Crystal & Theory & Remark & Result \\
\hline
elementary step CH$_{3}$C(CH$_{2}$)N* + O* → CH$_{3}$C(CH)N* + OH* on Mo(321) & harmonic transition-state theory on r2SCAN+rVV10//rev-vdW-DF2 & the same calculation in rev-vdW-DF2 missed its lab check on barriers & 200 °C forward rate constant per site at unit coverages, log10(k/s⁻¹) 1.4; 300 °C forward rate constant per site at unit coverages, log10(k/s⁻¹) 3.6; 400 °C forward rate constant per site at unit coverages, log10(k/s⁻¹) 5.2; log₁₀(k_−1/s⁻¹), reverse step, per site with θ = 1 for each reacting adsorbate, T = 300 °C 4.9 \\
elementary step Ru(CH$_{2}$CHCHCH$_{2}$)(CO)$_{3}$* + * → Ru(CH$_{2}$CHCHCH$_{2}$)(CO)$_{2}$* + CO* on Ru(0001) & harmonic transition-state theory on optB88-vdW//rev-vdW-DF2 & the same calculation in rev-vdW-DF2 missed its lab check on barriers & log10(k$_{1}$/s⁻¹), forward step, T = 200 °C 6.7; log10(k$_{1}$/s⁻¹), forward step, T = 300 °C 8.0; log10(k$_{1}$/s⁻¹), forward step, T = 400 °C 8.9; log₁₀(k_−1/s⁻¹), reverse step, per site with θ = 1 for each reacting adsorbate, T = 300 °C 7.3; reactive sticking coefficient at 300 °C (log10) 0.0 \\